Simulation summary

According to binary-encounter-Bethe (BEB) theory on G0W0 levels//ωB97X-D3(BJ), gaseous ZrCl4(CO) (name: carbonyltetrachlorozirconium) (remark: not checked against measurements) has a total electron-impact ionization cross section at 12 eV of 0.0553 Å², a total electron-impact ionization cross section at 15 eV of 2.55 Å², a total electron-impact ionization cross section at 20 eV of 7.40 Å², a total electron-impact ionization cross section at 30 eV of 14.0 Å², a total electron-impact ionization cross section at 50 eV of 19.2 Å² and a total electron-impact ionization cross section at 70 eV of 20.2 Å².
At the binary-encounter-Bethe (BEB) theory on G0W0 levels//ωB97X-D3(BJ) level, gaseous In(CH2SiMe3)Cl2 (name: dichloro(trimethylsilylmethyl)indium) (remark: not checked against measurements) shows a total electron-impact ionization cross section at 12 eV of 0.641 Å², a total electron-impact ionization cross section at 15 eV of 3.76 Å², a total electron-impact ionization cross section at 20 eV of 10.2 Å², a total electron-impact ionization cross section at 30 eV of 18.7 Å², a total electron-impact ionization cross section at 50 eV of 25.4 Å² and a total electron-impact ionization cross section at 70 eV of 26.5 Å².
According to binary-encounter-Bethe (BEB) theory on G0W0 levels//ωB97X-D3(BJ), gaseous CoHF (name: fluorohydridocobalt) (remark: not checked against measurements) has a total electron-impact ionization cross section at 12 eV of 0.0418 Å², a total electron-impact ionization cross section at 15 eV of 0.515 Å², a total electron-impact ionization cross section at 20 eV of 1.59 Å², a total electron-impact ionization cross section at 30 eV of 3.08 Å², a total electron-impact ionization cross section at 50 eV of 4.48 Å² and a total electron-impact ionization cross section at 70 eV of 4.99 Å².
At the binary-encounter-Bethe (BEB) theory on G0W0 levels//ωB97X-D3(BJ) level, gaseous AlBr3 (name: aluminium tribromide) (remark: not checked against measurements) shows a total electron-impact ionization cross section at 12 eV of 0.370 Å², a total electron-impact ionization cross section at 15 eV of 2.97 Å², a total electron-impact ionization cross section at 20 eV of 7.09 Å², a total electron-impact ionization cross section at 30 eV of 11.9 Å², a total electron-impact ionization cross section at 50 eV of 14.9 Å² and a total electron-impact ionization cross section at 70 eV of 15.0 Å².
According to binary-encounter-Bethe (BEB) theory on G0W0 levels//ωB97X-D3(BJ), gaseous Li(OAc) (name: (acetato)lithium) (remark: not checked against measurements) has a total electron-impact ionization cross section at 12 eV of 0.389 Å², a total electron-impact ionization cross section at 15 eV of 1.28 Å², a total electron-impact ionization cross section at 20 eV of 3.37 Å², a total electron-impact ionization cross section at 30 eV of 6.39 Å², a total electron-impact ionization cross section at 50 eV of 9.09 Å² and a total electron-impact ionization cross section at 70 eV of 9.85 Å².
At the binary-encounter-Bethe (BEB) theory on G0W0 levels//ωB97X-D3(BJ) level, gaseous SiF2ClI (name: chlorodifluoroiodosilane) (remark: not checked against measurements) shows a total electron-impact ionization cross section at 12 eV of 0.373 Å², a total electron-impact ionization cross section at 15 eV of 1.73 Å², a total electron-impact ionization cross section at 20 eV of 4.38 Å², a total electron-impact ionization cross section at 30 eV of 8.38 Å², a total electron-impact ionization cross section at 50 eV of 11.6 Å² and a total electron-impact ionization cross section at 70 eV of 12.3 Å².
At the binary-encounter-Bethe (BEB) theory on G0W0 levels//ωB97X-D3(BJ) level, gaseous TiCl4(py) (name: tetrachloro(pyridine)titanium) (remark: not checked against measurements) shows a total electron-impact ionization cross section at 12 eV of 0.786 Å², a total electron-impact ionization cross section at 15 eV of 4.73 Å², a total electron-impact ionization cross section at 20 eV of 11.8 Å², a total electron-impact ionization cross section at 30 eV of 21.4 Å², a total electron-impact ionization cross section at 50 eV of 29.0 Å² and a total electron-impact ionization cross section at 70 eV of 30.5 Å².
At the binary-encounter-Bethe (BEB) theory on G0W0 levels//ωB97X-D3(BJ) level, gaseous SiCl3I (name: trichloroiodosilane) (remark: not checked against measurements) shows a total electron-impact ionization cross section at 12 eV of 0.534 Å², a total electron-impact ionization cross section at 15 eV of 2.90 Å², a total electron-impact ionization cross section at 20 eV of 7.46 Å², a total electron-impact ionization cross section at 30 eV of 13.3 Å², a total electron-impact ionization cross section at 50 eV of 17.4 Å² and a total electron-impact ionization cross section at 70 eV of 17.7 Å².
At the binary-encounter-Bethe (BEB) theory on Hartree-Fock orbitals with an ωB97M-V threshold level, gaseous TiH2Cl2 (name: dichlorodihydridotitanium) (remark: not checked against measurements) shows a total electron-impact ionization cross section at 12 eV of 0.0217 Å².
At the binary-encounter-Bethe (BEB) theory on Hartree-Fock orbitals with an ωB97M-V threshold level, gaseous FeOBr (name: bromooxoiron) (remark: not checked against measurements; its ionization threshold is unsure) shows a total electron-impact ionization cross section at 12 eV of 0.302 Å².
According to binary-encounter-Bethe (BEB) theory on G0W0 levels//ωB97X-D3(BJ), gaseous SiMe3(CH2tBu) (name: trimethyl(neopentyl)silane) (remark: not checked against measurements) has a total electron-impact ionization cross section at 12 eV of 0.651 Å², a total electron-impact ionization cross section at 15 eV of 3.43 Å², a total electron-impact ionization cross section at 20 eV of 10.2 Å², a total electron-impact ionization cross section at 30 eV of 19.7 Å², a total electron-impact ionization cross section at 50 eV of 26.9 Å² and a total electron-impact ionization cross section at 70 eV of 28.1 Å².
At the binary-encounter-Bethe (BEB) theory on Hartree-Fock orbitals with an ωB97M-V threshold level, gaseous InBr3 (name: indium tribromide) (remark: not checked against measurements) shows a total electron-impact ionization cross section at 12 eV of 0.423 Å².